DFT results

Task: estimate the DFT-r2SCAN result for TmPtP (No. 187).
Answer: E_form -1.36 eV atom⁻¹

Task: estimate the PET-OMAD-S (machine-learned potential) result for SrScAs (No. 129) (remark: doubtful: it relaxed to a cell whose proportions differ from the given one's by over 8%).
Answer: E_form -0.94 eV atom⁻¹

Q: What does LAK give for ZrWN2 (No. 174) (remark: doubtful: it includes the strain energy of another functional's geometry)?
A: The E_form is -1.04 eV atom⁻¹.

Q: What does DFT-PBEsol give for In8P5As2Sb (Amm2)?
A: The E_form is -0.17 eV atom⁻¹.

Q: What does DFT-HSE06 give for ScCoGe (No. 189) (remark: doubtful: it includes the strain energy of another functional's geometry)?
A: The E_form is -0.54 eV atom⁻¹.

Task: estimate the PET-OMat-S (machine-learned potential) result for Fe4Co2PtNi9 (No. 47).
Answer: E_form -0.09 eV atom⁻¹

Task: estimate the DFT-r2SCAN result for Pt3Ag7 (No. 25).
Answer: E_form 0.00 eV atom⁻¹

Q: What does DFT-r2SCAN give for BaPt2As (No. 122)?
A: The E_form is -0.91 eV atom⁻¹.

Q: What does mBEEF give for Ag5Cu3 (No. 25) (remark: doubtful: it includes the strain energy of another functional's geometry)?
A: The E_form is 0.07 eV atom⁻¹.

Task: estimate the DFT-PBEsol result for ZnSi2O5 (No. 63).
Answer: E_form -2.27 eV atom⁻¹

Task: estimate the DFT-HSE06 result for K4Cu2AsSb (No. 38).
Answer: E_form -0.43 eV atom⁻¹

Task: estimate the r2SCAN+SOC result for Ti2Ru (No. 63) (remark: doubtful: it includes the strain energy of another functional's geometry).
Answer: E_form -0.58 eV atom⁻¹

Q: What does DFT-r2SCAN give for Sr2CaZn9 (No. 12)?
A: The E_form is -0.20 eV atom⁻¹.

Task: estimate the r2SCAN+rVV10 result for ZnMoO4 (P2/c).
Answer: E_form -2.03 eV atom⁻¹
When ZnMoO4 (P-1) is measured, the formation enthalpy is -1139.7 kJ/mol, or -1.9687 eV/atom.

Q: What does DFT-r2SCAN give for Ca2TiSiSe2O12 (No. 5)?
A: The E_form is -2.19 eV atom⁻¹.

Task: estimate the DFT-PBEsol result for Rh2Ni (No. 164).
Answer: E_form 0.06 eV atom⁻¹

Q: What does DFT-r2SCAN give for LaRh2O6 (No. 162)?
A: The E_form is -1.70 eV atom⁻¹.

Task: estimate the DFT-PBEsol result for Cs4Co2SeS3F2 (No. 8).
Answer: E_form -1.26 eV atom⁻¹

Task: estimate the DFT-PBEsol result for CaMgW2O8 (No. 82).
Answer: E_form -2.53 eV atom⁻¹

Q: What does HSE06+D3(BJ) give for In2GaTeSe2 (No. 156) (remark: doubtful: it includes the strain energy of another functional's geometry)?
A: The E_form is -0.50 eV atom⁻¹.

Q: What does WC give for AuCu2Zn (No. 119) (remark: doubtful: it includes the strain energy of another functional's geometry)?
A: The E_form is -0.12 eV atom⁻¹.

Task: estimate the DFT (LDA) result for a 2D sheet of NbS2H (No. 160) (1-layer-thick film) (remark: doubtful: it includes the strain energy of another functional's geometry).
Answer: E_form -1.06 eV atom⁻¹

Task: estimate the DFT (LDA) result for ordered Ta0.5Nb0.5S2 (No. 109) (remark: doubtful: it includes the strain energy of another functional's geometry).
Answer: E_form -1.03 eV atom⁻¹

Q: What does DFT-r2SCAN give for Ba2Al (No. 12)?
A: The E_form is -0.12 eV atom⁻¹.